Simulation summary

At the HSE06+D3 level, C₉H₆AuClN₃PS₃ (P1̄, #2) shows a theoretical smallest direct gap of 4.222 eV and a hole mass (harmonic mean over directions) of 2.835 m_e.
At the r2SCAN level, sodium scandium selenide (NaScSe₂) (P3m1, #156) shows a theoretical smallest direct gap of 2.418 eV.
According to SCC-DFTB+LJ (tight binding), C22H14N2O2S (C2/c) (+0.8% biaxial strain in the (100) plane) has a theoretical smallest direct gap of 2.432 eV.
According to optB88-vdW, ordered Cd₀.₅Zn₀.₅Te (R3m, #160) has a theoretical smallest direct gap of 0.573 eV.
According to HSE06+D3, C₄H₁₀N₄O₂ (P1̄, #2) (P = 4 GPa) has a theoretical smallest direct gap of 6.469 eV.
According to HSE06, CdClI (P2₁/m, #11) has a theoretical smallest direct gap of 3.417 eV.
According to optB88-vdW, GaMgSiN₃ (Cc, #9) has a theoretical smallest direct gap of 3.879 eV.
At the M11 level, lanthanum yttrium aluminum oxide (La₃Y₂AlO₉) (P3m1, #156) shows a theoretical smallest direct gap of 9.745 eV.
According to HSE06, indium gallium aluminum phosphide (In₂Ga₄AlP₇) (R3m, #160) (P = 1.5 GPa) has a theoretical smallest direct gap of 2.162 eV.
At the HSE06 level, AlBN2 (P3m1) shows a theoretical smallest direct gap of 6.598 eV.
At the r2SCAN+D3(BJ) level, Sc₂Si₄O₁₁ (P1̄, #2) shows a theoretical smallest direct gap of 4.730 eV.
At the GW (G0W0 from r2SCAN) level, Na₅HCl₄ (I4/mmm, #139) shows a theoretical smallest direct gap of 7.351 eV.
At the GW (G0W0 from PBEsol) level, AuSbS₂ (Pnma, #62) (P = 3 GPa) shows a theoretical smallest direct gap of 1.228 eV and a median energy of the optical transitions of 3.546 eV.
According to LC-ωPBE, LuWN3 (C2/m) has a theoretical smallest direct gap of 6.932 eV.
At the GW (G0W0 from HSE06) level, C₆H₁₀O₆ (C2, #5) shows a theoretical smallest direct gap of 8.660 eV.
According to HSE06, ScInS2 (P-3m1) (remark: doubtful) has a theoretical smallest direct gap of 2.024 eV.
According to HSE06+D3, SiHBr₃ (P6₃, #173) (P = 2 GPa) has a theoretical smallest direct gap of 5.897 eV.
According to SOGGA11-X, RbNa2P (Pmmn) (on the lattice of CsNa2P) has a theoretical smallest direct gap of 1.989 eV.
According to HSE06, Ga2BPAs2 (Imm2) has a theoretical smallest direct gap of 1.353 eV and a hole mass (harmonic mean over directions) of 0.205 m_e.
According to HSE06, Ag2AuI3Br2 (P-1) (on the lattice of K2AuI3Br2) has a theoretical smallest direct gap of 1.009 eV.
According to HSE06, ST12 Ge (ε_biax = +3% in the (100) plane) has a theoretical smallest direct gap of 0.744 eV, a median energy of the optical transitions of 2.760 eV, an energy relative to the unstrained cell of 15.47 meV/atom and a mean in-plane stress, positive in tension of 3.981 GPa.
At the RS-DDH level, cesium sodium bismuth selenide (CsNa₂BiSe₄) (I4̄2m, #121) shows a theoretical smallest direct gap of 1.812 eV.
At the DSH level, calcium lead hafnium oxide (CaPb₂Hf₃O₉) (Cmmm, #65) (P = 3 GPa) (remark: doubtful: differences from other cells or methods may come from unequal k-meshes, smearings or other settings) shows a theoretical smallest direct gap of 5.004 eV.
At the PBEsol level, GaBiSO₆ (P312, #149) (remark: doubtful: two programs disagree under PBEsol) shows a theoretical smallest direct gap of 2.373 eV.